Calculated properties

At the LDA level, a single layer of SnS-type PbGeSSe with Ge and Se in the upper sublayer and Pb and S in the lower sublayer (without the polar distortion, lattice held at that of the polar form) (remark: not checked against measurements) shows a relative energy (polar phase set to zero) of 25.45 meV per 4-atom cell.